Computed values

At the DFT (r2SCAN) level, In5AuY in P4/mmm shows a product of resistivity and electron mean free path along the least favourable axis of 18.1 ×10⁻¹⁶ Ω m².
At the DFT (r2SCAN) level, Zr4PdAu in Cmmm shows a product of resistivity and electron mean free path along the least favourable axis of 22.1 ×10⁻¹⁶ Ω m².